formula; space group; method; result
KSc21Zr4As20Te10; C2/m; r2SCAN meta-GGA; "density ρ 4.80 g/cm^3; E_compound − E_competing phases 25 meV per atom; cohesive energy 4.82 eV/atom; density of states at the Fermi level 0.16 per eV per atom"
ordered Cs0.5K0.5Si; P23; r2SCAN meta-GGA; mean atomic volume 36 Å³ per atom
ScRhO3; P2_1/c; r2SCAN meta-GGA; K0 215 GPa
PrSiC6; P6/mmm; r2SCAN+D4; formation enthalpy -0.2 eV/atom
Bi5As11O23; P1; G0W0 with spin-orbit coupling; calculated VBM–CBM gap 3.6 eV
Nb2S3; P6322; r2SCAN meta-GGA; mean atomic volume 19 Å³ per atom
LiMg14InSeS15; P4mm; HSE06 hybrid DFT; calculated VBM–CBM gap 2.7 eV
gamma-Ba4Ta2O9; P6_3/m; G0W0 from r2SCAN (with r2SCAN's spin-orbit coupling added); "calculated G0W0+SOC direct band gap 6.15 eV; lowest direct bandgap relative to the fundamental bandgap (one-shot GW with spin-orbit interaction) 0.05 eV"